First-principles data

Compound & System & Method & Remark & ¹¹⁵In NQCC (C_Q) [MHz] \\
\hline
amorphous InZnO_x (In/Zn = 1/2) & In atom (bonded to 5 O at 2.12 to 2.34 Å), defect-free, melt-quenched sample 7 & r²SCAN with semicore states & such values missed their lab check, which had only other elements; a learned potential made the glass & 260 \\